First-principles data

When AgGaP$_2$Se$_4$S$_2$ (C2, monoclinic) is calculated with HSE06+D3, the calculated band gap is 1.71 eV.

When S-site P (site 3 of 5) in Hf$_4$NbS$_{10}$ (C2/m, monoclinic) (substitution level 1/30) is calculated with rVV10, the substitution energy is 1.66 eV.

When Zn-site Pt (site 2 of 3) in Zn$_3$Mo$_2$O$_9$ (P2$_1$/m, monoclinic) (substitution level 1/6) is calculated with DFT-HSE06, the calculated widest DOS gap near the Fermi level E$_F$ is 3.200 eV and the calculated E$_{gap}$ (HOMO-LUMO) is 3.200 eV.

We ran r²SCAN+SOC on LaZnSi(110) (I4$_1$md, tetragonal) (7.5 Å thick) and found that its DOS within ~0.2 eV of E$_F$ is 0.540 states/eV per atom.

We ran SevenNet-0 (machine-learned potential) on Cd-site In in CdSnZn$_2$Te$_4$ (I-4, tetragonal) (substitution level 1/4) and found that its substitution energy is 0.39 eV.

We ran r²SCAN+SOC on In-site Cd (site 2 of 3) in In$_3$B$_3$P$_5$As (P3m1, trigonal) (substitution level 1/9) and found that its substitution energy is 0.20 eV.

When a neutral Ir-on-Rh antisite (site 1 of 2) in IrRh2Zn (I-4m2) (32-atom cell) is calculated with optPBE-vdW, the DOS within ~0.4 eV of E$_F$ is 0.798 states/eV per atom.

When a neutral O interstitial in Sr2ScRuO6 (C2/m) (30-atom cell, from the pure elements) is calculated with MACE-MPA-0 (machine-learned potential) (remark: not the ground state), the defect formation enthalpy ΔH$_f$ is 1.06 eV.

When a neutral S vacancy (next to 4 Zn) in Mg2CdZn3S6 (Cm) (24-atom cell) is calculated with r²SCAN+SOC, the calculated widest DOS gap near the Fermi level E$_F$ is 2.122 eV and the calculated E$_{gap}$ (HOMO-LUMO) is 2.122 eV.

We ran mBEEF on MgB$_2$C$_2$(001) (Pnnm, orthorhombic) (5.5 Å thick) and found that its calculated band gap is 1.64 eV.

When ordered WAl$_{0.5}$In$_{0.5}$O$_4$ (C2/c, monoclinic) is calculated with DFT-PBEsol, the formation energy from the elements is -2.15 eV atom⁻¹.

When Si-site Ge in WMn$_2$Si (P4/mmm, tetragonal) (substitution level 1/8) is calculated with HSE12, the calculated E$_{gap}$ (HOMO-LUMO) is 0.000 eV and the maximum local spin moment is 0.000 Bohr magnetons.